With HSE06 (on a learned potential's structures, which DFT didn't relax again where its forces were small, with any size correction from that potential's own relaxations, and in HSE06's lattice), we obtain for NiSnTeO6 [P-31c] (remark: here with no correction for the supercell's size) a lowest barrier to long-range interstitial Cu migration with the HSE06 hybrid functional of 0.53 eV.
With r2SCAN+rVV10, we obtain for monoclinic KBiTeS [P2₁/c, monoclinic] a crystallographic density Dx of 5.27 g/cm^3, an energy above the lowest-energy combination of other phases of 48 meV/atom and a cohesive energy of 3.05 eV atom⁻¹.
Calculations on hexagonal titanium bismuth arsenide (Ti₂BiAs) [P6₃/mmc, hexagonal] with DFT (r2SCAN) yield a crystallographic density Dx of 7.91 g/cm^3, a cohesive energy of 4.31 eV atom⁻¹ and an electronic density of states at the Fermi level N(EF) of 0.394 per eV per atom.
With DFT (r2SCAN), we obtain for ZnF2·H2O [Cmcm] a magnetization M of 0.00 μB/atom.
With DFT (r2SCAN), we obtain for tetragonal intermetallic Mg₂RuAl [P4mm, tetragonal] a magnetization M of 0.00 μB/atom.
Calculations on Ruddlesden-Popper strontium orthotitanate (gap: HSE06, wavelength: 589, thickness: 500) with an independent-particle absorption spectrum (r2SCAN, shifted to HSE06's gap) yield a computed blueshift of the optical absorption onset from the electronic band gap of 0.32 eV, an index of refraction at 589 nm of 2.11 and a Δn at 589 nm of 0.032.
With DFT (r2SCAN), we obtain for the (110) surface of monoclinic lanthanum tin oxide (La₂SnO) [C2/c, monoclinic] an E_surf of 0.68 J/m².
With an estimate of Ce³⁺'s light (r2SCAN+U ΔSCF and a learned potential's force constants), we obtain for tetragonal Li₂Ba₂Mg₂Al₂GeSiN₈ [P-4, tetragonal] an estimated ΔE_Stokes(Ce³⁺) of 0.15 eV and an estimated PL linewidth of each Ce(III) doublet component at T = 300 K of 166 meV.
With DFT (r2SCAN), we obtain for the (112) surface of YbPtInGa [Pnma] (remark: on (112), next to Pt and Yb) a r²SCAN co-adsorption energy of adjacent H₂ fragments of -0.65 eV.
Calculations on zircon scandium vanadate with DFT (r2SCAN) yield a crystallographic density Dx of 3.78 g/cm^3, an energy above the lowest-energy combination of other phases of -55 meV/atom and a cohesive energy of 6.48 eV atom⁻¹. As measured, ScVO4 (I41/amd) has a density of 3600 kg/m³.
With DFT (r2SCAN), we obtain for hexagonal titanium gallium germanide (Ti₄GaGe) [P-6, hexagonal] a computed electronic band gap of 0.00 eV.
Calculations on the (001) surface of orthorhombic cesium magnesium phosphate (CsMgPO₄) [Pnma, orthorhombic] with DFT (r2SCAN) yield an E_surf of 0.61 J/m².
With BEEF-vdW, we obtain for KBiO3 [Pn-3] a magnetization M of 0.00 μB/atom.
With DFT (r2SCAN), we obtain for tetragonal intermetallic MgPt₄Zn₁₁ [P4/mmm, tetragonal] a ΔHf of -0.46 eV atom⁻¹.
With r2SCAN+rVV10, we obtain for monoclinic lithium lutetium copper selenide (LiLu₂CuSe₄) [P2/m, monoclinic] a crystallographic density Dx of 6.95 g/cm^3 and a cohesive energy of 4.83 eV atom⁻¹.
With r2SCAN, against HSE06's band edges, we obtain for interstitial H in Sr3SnO [P63/mmc] a donor level below the CBM of 0.92 eV, an energy of the defect's acceptor level (E_VBM = 0) of 0.26 eV, a deepest defect level measured from the nearest band edge of 0.26 eV and an E_f(H_i⁺, EF = E_VBM) of 0.76 eV.